First-principles data

At the PET-OMat-S (machine-learned potential) level, a neutral missing Ru atom in rhenium ruthenium boride (ReRuB$_4$) (P-6m2) (24-atom cell, from the pure elements) shows a formation energy E$_f$ of 3.84 eV.
According to r²SCAN, a neutral missing As atom in CuPt-ordered GaP$_{0.5}$As$_{0.5}$ (28-atom cell, from the pure elements) (remark: doubtful: it includes the strain energy of another functional's geometry) has a formation energy E$_f$ of 2.93 eV.
At the r2SCAN+SOC level, a neutral Lu-on-Al antisite (12-fold site) in Lu-Th-Al compound LuThAl$_6$ (P-6m2) (24-atom cell, from the pure elements) (remark: doubtful: it includes the strain energy of another functional's geometry) shows a formation energy E$_f$ of 1.07 eV.
According to SevenNet-l3i5 (machine-learned potential), a neutral Al-on-Cu antisite in Al-Cu compound AlCu (C2/m) (36-atom cell, Al-rich) has a formation energy E$_f$ of -0.51 eV.
At the GGA-PBEsol level, a neutral interstitial H atom in InBP$_2$ (R3m) (28-atom cell, from the pure elements) shows a formation energy E$_f$ of -0.27 eV.
According to GGA-PBEsol, a neutral Tl-on-Te antisite in copper thallium telluride (Cu$_2$TlTe$_2$) (I4/mmm) (25-atom cell, from the pure elements) has a formation energy E$_f$ of 1.02 eV.
At the MACE-MPA-0 (machine-learned potential) level, a neutral missing As atom (site 5 of 5) in Al$_5$InPAs$_5$ (Cm) (36-atom cell, from the pure elements) shows a formation energy E$_f$ of 2.70 eV.
According to GGA-PBE, a neutral missing Ga atom (next to 3 P and 1 Sb) in ordered GaP$_{0.5}$As$_{0.25}$Sb$_{0.25}$ (R3m) (32-atom cell, from the pure elements) (remark: doubtful) has a formation energy E$_f$ of 2.63 eV.
According to r²SCAN, a neutral Sn-on-Au antisite (next to 9 Au and 3 Sn) in Au-Sn compound Au$_5$Sn (R32) (24-atom cell, Au-rich) (remark: doubtful) has a formation energy E$_f$ of 0.68 eV.
According to r2SCAN+SOC, a neutral missing Hf atom in hafnium platinum silicide (HfPtSi) (Pnma) (24-atom cell, from the pure elements) (remark: doubtful: it includes the strain energy of another functional's geometry) has a formation energy E$_f$ of 3.42 eV.
At the BLYP level, a neutral missing Pd atom (site 1 of 3) in Y-Pd compound Y$_3$Pd$_4$ (R-3) (28-atom cell, Pd-rich) (remark: doubtful: it includes the strain energy of another functional's geometry) shows a formation energy E$_f$ of 1.41 eV.
According to DFT-LDA, a neutral missing O atom (next to 1 Ti) in ordered PbZr$_{0.5}$Ti$_{0.5}$O$_3$ (P4mm) (30-atom cell, from the pure elements) has a formation energy E$_f$ of 5.54 eV.
According to GGA-PBE, a neutral missing O atom (site 2 of 4) in hafnium tin oxide (HfSn$_3$O$_8$) (Pmmm) (24-atom cell, from the pure elements) (remark: doubtful: it includes the strain energy of another functional's geometry) has a formation energy E$_f$ of 3.64 eV.
At the GGA-PBE level, neutral interstitial Ga in yttrium indium gallium oxide (YIn$_2$GaO$_6$) (R3) (40-atom cell, from the pure elements) shows a formation energy E$_f$ of 3.58 eV.
At the PBE+D3(BJ) level, a neutral Se-on-S antisite in Pt$_3$S$_2$Se$_4$ (C2/m) (27-atom cell, from the pure elements) shows a formation energy E$_f$ of 0.10 eV.
According to GGA-PBEsol, a neutral Bi-on-Te antisite (next to 3 Mn) in a sheet of manganese bismuth telluride (MnBi$_2$Te$_4$) (under +0.8% of biaxial strain in its plane, 28-atom cell, from the pure elements) has a formation energy E$_f$ of 1.01 eV.
According to GGA-PBEsol, a neutral missing As atom in wurtzite gallium arsenide (P6$_3$mc) (36-atom cell, As-rich) has a formation energy E$_f$ of 3.06 eV.
According to GGA-PBE, a neutral interstitial O atom in hafnium platinum selenide (HfPt$_2$Se$_6$) (P-3m1) (36-atom cell, from the pure elements) (remark: doubtful: it includes the strain energy of another functional's geometry) has a formation energy E$_f$ of -0.88 eV.
According to MACE-MPA-0 (machine-learned potential), a neutral missing Ti atom (site 1 of 2) in ordered Hf$_{0.25}$Zr$_{0.25}$Ti$_{0.5}$O$_2$ (Cmm2) (24-atom cell, from the pure elements) has a formation energy E$_f$ of 14.36 eV.
According to PBE+D3(BJ), a neutral missing O atom in ordered Sr$_{0.5}$Ca$_{0.5}$CuO$_2$ (P4/mmm) (32-atom cell, from the pure elements) (remark: doubtful: it includes the strain energy of another functional's geometry) has a formation energy E$_f$ of 2.57 eV.
At the GGA-PBEsol level, neutral interstitial In in CuPt-type Ga$_{0.5}$In$_{0.5}$As (28-atom cell, from the pure elements) (remark: doubtful) shows a formation energy E$_f$ of 2.63 eV.
According to GGA-PBEsol, a neutral Co-on-Si antisite (10-fold site) in CoNiSi4 (R-3m) (24-atom cell, from the pure elements) has a formation energy E$_f$ of 1.35 eV.
According to PET-OMat-S (machine-learned potential), a neutral Se-on-As antisite (6-fold site) in a sheet of As2Se3 (30-atom cell, As-rich) has a formation energy E$_f$ of 1.35 eV.
At the r²SCAN level, a neutral missing Al atom (next to 8 Al, 2 Mo and 2 Ti) in Ti-Mo-Al compound TiMoAl$_6$ (C2/m) (24-atom cell, from the pure elements) shows a formation energy E$_f$ of 1.92 eV.